o-HfO$_{2}$ (Pca2$_{1}$, #29), O$_{i}$-Ti$_{Hf}$, charge -1, spin 1/2, about C1 symmetry, nucleus: O with 1 Ti at 1.92 Å, 1 O at 2.02 Å and 2 Hf at 2.08 to 2.39 Å, part of the defect, 2.02 Å from the atom with the most spin
functional: DD-PBE0 on HSE06 geometries
remark: this charge is never the stable one; the electron may be partly the host's own
isotropic hyperfine parameter a for ¹⁷O: -77.1 MHz
anisotropic part b of the ¹⁷O hyperfine interaction (A∥ = a$_{iso}$ + 2b): -62.2 MHz
¹⁷O nuclear quadrupole coupling e²Qq/h: -5.55 MHz
Voronoi atomic spin population ρ: 0.379 electrons